{"compound": "La3Pt4", "space_group": "No. 148", "system": "r2SCAN structure", "method": "HSE06", "ballistic conductance per unit area across the (0001) plane [×10¹⁵ S/m²]": 0.335, "ballistic conductance per unit area across the (10-10) plane [×10¹⁵ S/m²]": 0.225, "ballistic conductance per unit area across the (11-20) plane [×10¹⁵ S/m²]": 0.222, "ballistic conductance per unit area across the (10-11) plane [×10¹⁵ S/m²]": 0.315}
{"compound": "GeRhY", "space_group": "No. 62", "system": "r2SCAN structure, axes b < a < c", "method": "LAK", "ballistic conductance per unit area across the (001) plane [×10¹⁵ S/m²]": 0.263, "ballistic conductance per unit area across the (100) plane [×10¹⁵ S/m²]": 0.274, "ballistic conductance per unit area across the (010) plane [×10¹⁵ S/m²]": 0.377, "ballistic conductance per unit area across the (110) plane [×10¹⁵ S/m²]": 0.357, "ballistic conductance per unit area across the (101) plane [×10¹⁵ S/m²]": 0.286, "ballistic conductance per unit area across the (011) plane [×10¹⁵ S/m²]": 0.375}
{"compound": "ZrSiTe", "space_group": "P4/nmm", "system": "r2SCAN structure", "method": "PBEsol", "remark": "without dispersion, so weakly bound layers or chains may lie too far apart", "ballistic conductance per unit area across the (001) plane [×10¹⁵ S/m²]": 0.0830, "ballistic conductance per unit area across the (100) plane [×10¹⁵ S/m²]": 0.323, "ballistic conductance per unit area across the (110) plane [×10¹⁵ S/m²]": 0.305, "ballistic conductance per unit area across the (101) plane [×10¹⁵ S/m²]": 0.307, "ballistic conductance per unit area across the (111) plane [×10¹⁵ S/m²]": 0.296}
{"compound": "L12 Ag3In", "system": "r2SCAN structure", "method": "PBEsol", "ballistic conductance per unit area across the (001) plane [×10¹⁵ S/m²]": 0.791, "ballistic conductance per unit area across the (110) plane [×10¹⁵ S/m²]": 0.841, "ballistic conductance per unit area across the (111) plane [×10¹⁵ S/m²]": 0.825}